DFT results

| Compound | System | Functional | Remark | log10 of the rate constant from the adsorbed state in s⁻¹ at 400 °C |
|---|---|---|---|---|
| amorphous SiO2 with 4.1 OH per nm² | reaction [C5H9O2]* + MoCl5 → Cl* + [C5H9O2]MoCl4 at a full inhibitor layer of pivalic acid (bound by tBuCOOH + OH* → C5H9O2* + H2O; 2.8 per nm²), less one molecule per cell,, 1.45 nm² cell, gas at 10 Pa | transition-state theory on rev-vdW-DF2//r2SCAN+rVV10 | not checked against measurements; a higher saddle may lie on the way; an unconfirmed saddle; one patch of a glass that a learned potential made; the slab has a lower form; with estimated vibrations | -4.5 |